According to r²SCAN, the (211) facet of cubic intermetallic Fe2Pd (Fd-3m) has a surface energy of 2.07 J/m2.
According to r²SCAN, the (021) facet of orthorhombic Lu3BO6 (Cmc21) has a surface energy of 1.08 J/m2.
At the r²SCAN level, the (111) surface of Cu2ZnSiTeS3 (Cm) shows a surface energy of 0.46 J/m2.
At the r2SCAN+rVV10 level, the (021) facet of monoclinic In2Te2S (Cc) shows a surface energy of 0.49 J/m2.
According to r²SCAN, the (11-20) facet of hexagonal thallium antimonide (TlSb) (P63mc) has a surface energy of 0.25 J/m2.
According to r²SCAN, the (100) surface of Rb6Si10O23 (Amm2) (remark: may be polar) has a surface energy of 1.11 J/m2.
At the r²SCAN level, the (01-11) surface of Nd2Zn15Ge2 (R-3m) shows a surface energy of 0.99 J/m2.
At the r2SCAN+rVV10 level, the (100) surface of cerussite (PbCO3) (Pnma) shows a surface energy of 0.46 J/m2.
According to r²SCAN, the (11-1) facet of monoclinic AlInAg2Se2S2 (C2) has a surface energy of 0.40 J/m2.
According to r²SCAN, the (100) facet of tetragonal EuLi2SiTe4 (I-42m) has a surface energy of 0.28 J/m2.
According to r2SCAN+rVV10, the (10-10) facet of hexagonal LiSiB (P63mc) has a surface energy of 1.44 J/m2.
According to r²SCAN, the (401) facet of cubic iridium monosilicide (IrSi) (P213) has a surface energy of 1.63 J/m2.
According to r²SCAN, the (100) facet of cristobalite-type boron phosphate (I-4) has a surface energy of 0.81 J/m2.
At the r²SCAN level, the (021) surface of PaSc2Fe (Pnma) shows a surface energy of 1.42 J/m2.
At the r2SCAN+rVV10 level, the (110) facet of orthorhombic sodium mercury sulfide (Na2HgS2) (Pbca) (remark: may be polar) shows a surface energy of 0.47 J/m2.
At the r2SCAN+rVV10 level, the (010) facet of monoclinic terbium tin telluride (Tb5SnTe5) (C2/m) shows a surface energy of 0.60 J/m2.
At the r²SCAN level, the (110) facet of tetragonal technetium cobalt silicide (TcCoSi4) (I4/mcm) (without spin polarization) shows a surface energy of 1.23 J/m2.
At the r2SCAN+rVV10 level, the (3-1-21) facet of rhombohedral Al4B6O15 (R3) shows a surface energy of 1.23 J/m2.
At the r²SCAN level, the (310) facet of tetragonal nickel silicide (Ni4Si) (I4/m) (without spin polarization) shows a surface energy of 2.33 J/m2.
According to r2SCAN+rVV10, the (102) surface of stannite Cu2HgGeTe4 (I-42m) has a surface energy of 0.47 J/m2.
According to r²SCAN, the (111) facet of orthorhombic lithium lanthanum gallium oxide (LiLa4GaO8) (Cmmm) has a surface energy of 0.91 J/m2.
At the r²SCAN level, the (107) facet of tetragonal intermetallic Fe2Ni3 (I4/mmm) shows a surface energy of 2.47 J/m2.
According to r²SCAN, the (10-1) surface of BaSnI4 (P2/c) has a surface energy of 0.16 J/m2.
According to r²SCAN, the (213) facet of tetragonal intermetallic SrHg2In2 (I4/mmm) has a surface energy of 0.62 J/m2.
According to r2SCAN+rVV10, the (110) surface of In4SbAs3 (P-43m) has a surface energy of 0.63 J/m2.
At the r²SCAN level, the (301) facet of cubic copper ruthenium oxide (Cu3Ru4O12) (Im-3) shows a surface energy of 1.51 J/m2.
According to r²SCAN, the (210) surface of Cu2ZnSiTe2Se2 (C2) has a surface energy of 0.41 J/m2.
At the r2SCAN+rVV10 level, the (10-12) facet of trigonal intermetallic Ti3NbAl2 (P-3m1) shows a surface energy of 2.31 J/m2.
According to r²SCAN, the (110) facet of tetragonal thulium rhodium germanide (Tm5Rh4Ge10) (P4/mbm) has a surface energy of 1.30 J/m2.
According to r²SCAN, the (101) facet of orthorhombic lanthanum palladium silicide (La2Pd3Si) (Pmm2) has a surface energy of 1.11 J/m2.
At the r²SCAN level, the (100) surface of Hf4PdCu (Cmmm) shows a surface energy of 2.00 J/m2.
According to GGA-PBEsol, the (150) facet of orthorhombic yttrium germanide (YGe3) (Cmcm) has a surface energy of 1.02 J/m2.